According to r2SCAN+rVV10, triclinic Li2ZnGeTeS3 in P1, no. 1 has a density of 3.58 g/cm3, an energy above the lowest-energy combination of other phases of 31 meV/atom and a crystal binding energy relative to isolated atoms of 3.49 eV per atom.
At the r2SCAN+rVV10 level, a (112)-oriented orthorhombic ZrCoP surface in Pnma, no. 62 (spin-restricted) shows a specific surface energy of 2.42 J/m^2.
According to r2SCAN+rVV10, the (100) surface of Na3AsS3 in P213 (remark: about 0.6 eV more on a face of like energy) has a semi-local DFT electron affinity (EA) of 2.08 eV and a depth of the valence band maximum below the vacuum level in semilocal DFT of 4.93 eV.
At the r²SCAN level, a (150)-oriented orthorhombic Hf3GaC surface in Cmcm, no. 63 shows a work function φ of 3.65 eV.
According to r2SCAN+rVV10, tetragonal MgGa2SiN4 in I-42m, no. 121 has a density of 4.72 g/cm3, an energy above the lowest-energy combination of other phases of 29 meV/atom and a crystal binding energy relative to isolated atoms of 5.02 eV per atom.
At the r²SCAN level, a (10-13)-oriented hexagonal Mn3Ir surface in P63/mmc, no. 194 shows a work function φ of 4.19 eV.
According to r²SCAN, orthorhombic GdPd5 in Cmmm, no. 65 has a volume per atom of 16.6 A^3/atom.
At the r2SCAN+rVV10 level, Cr4ZnGaC2 in P-6m2 shows a net spin moment of 0.00 μ_B/atom.